Simulation summary

[our DFT code (LDA)] CH3-grafted silicon (111) with an applied strain of +1.2%: reaction energy for surface grafting = 0.278 eV per site, ionization potential = 3.82 eV
[VASP (PBE)] C-face 3C-SiC(111) terminated with 2/3 H and 1/3 Cl: reaction energy for surface grafting = 0.308 eV per site, ionization potential = 5.48 eV, electron affinity = 4.13 eV
[VASP (PBE)] OH-grafted silicon (111) with an applied strain of −1%: reaction energy for surface grafting = -0.518 eV per site, ionization potential = 4.28 eV
[DFT-PBEsol] H/Si(111) at +1% strain: reaction energy for surface grafting = 0.000 eV per site
[our DFT code (LDA)] diamond C(111) (θ_H = ⅔ ML, θ_F = ⅓ ML) under an applied strain of −1%: reaction energy for surface grafting = 0.243 eV per site
[our DFT code (LDA)] ⅔ CN + ⅓ Br on the Si face of 3C-SiC(111) at −3% strain: reaction energy for surface grafting = 0.0673 eV per site, ionization potential = 9.17 eV, electron affinity = 8.09 eV
[DFT-PBEsol] strained Ge(111) (+3%) functionalized with ⅔ monolayer of I and ⅓ monolayer of Br: reaction energy for surface grafting = -0.707 eV per site
[DFT-PBEsol] As/CN/NC-functionalized 3C-SiC(111) (C face, 1/3 coverage each, ε = +1.5%): reaction energy for surface grafting = 0.348 eV per site